## BiTaHf2 (No. 123)
DFT (r2SCAN) results
states at Fermi level with spin-orbit coupling: 0.64 per eV per atom

## Ag5MgY6 (No. 71)
DFT (r2SCAN) results
electrons per atom (filled shells, Y 4d): 2.2
band centre from the Fermi level (filled shells, Y 4d): -1.76 eV
electrons per atom (filled shells, Ag 4d): 9.7
band centre from the Fermi level (filled shells, Ag 4d): -5.21 eV